First-principles data

HSE06 run on A15 Nb3Si in Pm-3n, Sn incorporated on the Nb sublattice, 1 in 24 finished: substitution energy = 0.20 eV
BLYP+D3 run on K2CdAsH in P2_1/m, neutral vacancy on the H sublattice, 30-atom cell, from the pure elements (remark: doubtful: it includes the strain energy of another functional's geometry) finished: defect formation energy = 1.07 eV
PBEsol run on WCoNi in C2 finished: density of states within about 0.4 eV of the Fermi level = 0.945 states/eV per atom
rVV10 run on SnGeS2Se2 in P2_1/m, free-standing 2D crystal, 4 layers (remark: doubtful: the cell may not be fully relaxed) finished: computed smallest direct gap = 0.241 eV
MACE-MPA-0 (machine-learned potential) run on WFePt2 in I4/mmm finished: volume = 14.6 Å³ per atom
r2SCAN run on AuInSn in P6_3mc, neutral vacancy on the Au sublattice, 24-atom cell finished: mean outward shift of the defect site's first shell of neighbours = -0.161 Å, largest shift of a host atom = 0.610 Å
r2SCAN run on CoPtSi2 in P2_1 finished: shortest distance between two atoms = 2.287 Å
LDA run on BaSn2O3 in Pnna, neutral vacancy on the Ba sublattice, 24-atom cell, from the pure elements (remark: doubtful: it includes the strain energy of another functional's geometry) finished: defect formation energy = 6.78 eV
r2SCAN run on In3PAs2 in Imm2 finished: energy of formation = -0.38 eV per atom
PBEsol run on Pd6Cu5Ge, film, in (010) orientation,, about 13 Å thick (on the ordered crystal's own axes), with Ni for the outermost Cu finished: mean distance to the nearest neighbour = 2.522 Å, height between the outermost atoms = 10.53 Å, distance from a replaced site to the nearest atom of the rest of the film = 2.526 Å
SOGGA run on FePt6Cu in P4/mmm, Zn incorporated on the Cu sublattice, 1 in 4 finished: density of states within about 0.4 eV of the Fermi level = 0.862 states/eV per atom, spin polarisation near the Fermi level = -8.94 %, net spin moment of the cell = 16.32 μB, largest spin moment on one atom = 3.190 μB
HSE06 run on YInSnBr6 in P312, (11-20) surface, 11.1 Å film finished: ionization potential = 6.42 eV
BEEF-vdW run on CaAg4P2 in Cmmm finished: density of states within about 0.4 eV of the Fermi level = 0.243 states/eV per atom
HSE06 run on Sc4RhNi2 in R-3m, neutral Sc vacancy (11-fold site), 28-atom cell finished: density of states within about 0.4 eV of the Fermi level = 0.511 states/eV per atom
rVV10 run on WReS4 in P-1 finished: computed band gap = 0.00 eV
r2SCAN run on PbSn2HgTe4 in P2/m finished: density of states within about 0.4 eV of the Fermi level = 0.333 states/eV per atom